Task: estimate the r2SCAN result for Hf4Ir3Zn (I4/mmm, tetragonal).
Answer: C11 268 GPa, C12 111 GPa, C13 129 GPa, C33 204 GPa, C44 44.9 GPa and C66 54.6 GPa

Task: estimate the GW (G0W0 from r2SCAN) result for Ba3SrNb2O9 (P-3m1, trigonal).
Answer: computed bandgap energy 4.91 eV

Q: What does r2SCAN give for YTa4C4 (I4/m)?
A: The ε2^inter(3 eV) is 11 and the ε2^inter(5 eV) is 9.4.

Q: What does r2SCAN give for Ba6Sr8Ca (R-3)?
A: The average Bader volume of Ba is 57.1 Å³, the average Bader volume of Sr is 61.0 Å³ and the average Bader volume of Ca is 78.7 Å³.